DFT results

Q: What does r²SCAN give for Sc2Nb3Mn9Al (C2)?
A: The modulus of rigidity (G) is 83 GPa and the tensile modulus is 188 GPa.

Task: estimate the r²SCAN result for SrLaAlO4 (I4mm) (ISPIN = 1).
Answer: bulk modulus B 161 GPa

Task: estimate the r2SCAN+rVV10 result for ScSb3Te6 (C2/m).
Answer: V/N 32.5 A^3/atom

Task: estimate the r²SCAN result for Zr3CoZn (Cmcm).
Answer: mass per unit volume 7.11 g/cm³, E_hull (compound itself excluded from the hull) 122 meV per atom, E_coh 4.79 eV per atom and N(E_F) 0.64 per eV per atom

Task: estimate the r²SCAN result for the (001) surface of LiMnP (P4/nmm) (remark: may be polar).
Answer: surface formation energy 1.42 J m⁻²

Q: What does r2SCAN+DMFT at 600 K with a fixed double counting give for CoCuBe (P4/mmm) (double counting: fixed, bands: r2scan, kelvin: 600)?
A: The DMFT magnetic-ion character of the band-edge states (lesser of the two edge values, 0 if there is no gap or a broad band defines it) is 0.00 %.

Q: What does r²SCAN give for Cs2MnInF6 (P4_2/mmc)?
A: The V/N is 18.5 A^3/atom.

Task: estimate the r2SCAN+rVV10 result for CsIn4Bi3 (R-3c).
Answer: ΔH_f -0.17 eV per atom

Q: What does PBEsol give for the (100) surface of ReTc3 (Pm-3n) (remark: perhaps lowered by a distortion)?
A: The surface formation energy is 3.14 J m⁻².

Task: estimate the r²SCAN result for Sr2Mn3ZnGe4 (P-4m2).
Answer: V/N 20.3 A^3/atom

Task: estimate the r²SCAN result for Co2Sn2Ge (P-4c2).
Answer: mass per unit volume 8.59 g/cm³, E_hull (compound itself excluded from the hull) 241 meV per atom, E_coh 3.77 eV per atom and N(E_F) 0.30 per eV per atom

Q: What does r²SCAN give for TiTaCr (Imma)?
A: The net magnetization is 0.00 Bohr magnetons per atom.

Q: What does r²SCAN give for PbSi6 (P2_1/m)?
A: The V/N is 22.3 A^3/atom.

Task: estimate the r²SCAN result for the (0001) surface of La5Rh3Se2 (P-3m1).
Answer: surface formation energy 0.82 J m⁻²

Task: estimate the r2SCAN+rVV10 result for SrB2O3(OH)2 (Cm).
Answer: ΔH_f -2.38 eV per atom

Task: estimate the r2SCAN+U result for CuRh2O3 (P3m1).
Answer: net magnetization 0.00 Bohr magnetons per atom